crystal & symmetry & functional & result \\
\hline
MgVO(AsO4) & P212121 & r²SCAN & average vibrational frequency of the magnesium atoms 293 cm-1; average vibrational frequency of the vanadium atoms 288 cm-1; average vibrational frequency of the arsenic atoms 330 cm-1; average vibrational frequency of the oxygen atoms 469 cm-1 \\
Gd2S3-type Y$_{2}$O$_{3}$ & - & r²SCAN & average vibrational frequency of the yttrium atoms 194 cm-1; average vibrational frequency of the oxygen atoms 388 cm-1 \\
cesium uranium chloride CsUCl$_{4}$ & C2/c, monoclinic & r2SCAN+U & average vibrational frequency of the cesium atoms 50 cm-1; average vibrational frequency of the uranium atoms 88 cm-1; average vibrational frequency of the chlorine atoms 153 cm-1 \\
Cs$_{2}$CO$_{3}$ & P2$_{1}$/c, monoclinic & r²SCAN & average vibrational frequency of the cesium atoms 63 cm-1; average vibrational frequency of the carbon atoms 972 cm-1; average vibrational frequency of the oxygen atoms 436 cm-1 \\
Mg$_{2}$ZnBi$_{2}$ intermetallic & Ibam, orthorhombic & r2SCAN+rVV10 & average vibrational frequency of the magnesium atoms 166 cm-1; average vibrational frequency of the zinc atoms 114 cm-1; average vibrational frequency of the bismuth atoms 68 cm-1 \\
bismuth tin selenide Bi$_{2}$Sn$_{4}$Se$_{7}$ & C2/m, monoclinic & r2SCAN+rVV10 & DOS-weighted average phonon frequency ω$_{av}$ 91 cm-1; Debye temperature θ$_{D}$ from the average phonon frequency 174 K; width of the largest phonon bandgap 0 cm-1; energy of zero-point lattice vibrations 16.9 meV per atom; isochoric specific heat capacity (298 K) 0.220 J/(g K) \\
barium gadolinium fluoride BaGdF$_{5}$ & C2/c, monoclinic & r²SCAN & average vibrational frequency of the barium atoms 105 cm-1; average vibrational frequency of the gadolinium atoms 147 cm-1; average vibrational frequency of the fluorine atoms 258 cm-1 \\
zirconium zinc nitride Zr$_{3}$Zn$_{3}$N & Fd$\bar{3}$m, cubic & r²SCAN & average vibrational frequency of the zirconium atoms 167 cm-1; average vibrational frequency of the zinc atoms 154 cm-1; average vibrational frequency of the nitrogen atoms 467 cm-1 \\
palladium selenide Pd$_{5}$Se$_{8}$ & F$\bar{4}$3m, cubic & r²SCAN & average vibrational frequency of the palladium atoms 159 cm-1; average vibrational frequency of the selenium atoms 154 cm-1 \\